DFT results

## MnP-type NiSi in Pnma, (001) surface, 8.5 Å film
DFT-PBE results
electronic density of states near the Fermi level (within about 0.2 eV): 0.529 states/eV per atom

## MoGeSi in Pnma, (100) surface, 9.3 Å film
DFT-PBEsol results
WF: 4.97 eV